Calculated properties

Zr3ScN4 in Pm-3m, cubic
functional: DFT (PBE)
length of lattice vector a: 4.575 Å

Sc2YInAl2N6 in P1, triclinic
functional: PET-OMAD-S (machine-learned potential)
bulk modulus: 146 GPa